Computed values

Cu2ZrP2 [P-3m1] | DFT (PBEsol) | D(E) averaged from about 0.2 eV below to about 0.2 eV above EF 0.144 states/eV per atom
InGaS2, sheet | r2SCAN meta-GGA (remark: doubtful) | E_vac − E_VBM 6.39 eV
GaBNP [P3m1] | DFT-LDA | D(E) averaged from about 0.2 eV below to about 0.2 eV above EF 0.165 states/eV per atom | average Fermi velocity 11.65 10⁵ m/s
tungsten trisulphide (WS3) [Pm-3m], (111) plane strained biaxially by +2.4% | r2SCAN meta-GGA (remark: doubtful) | lowest ω_opt(Γ) (< 0 if imaginary) -89.86 cm-1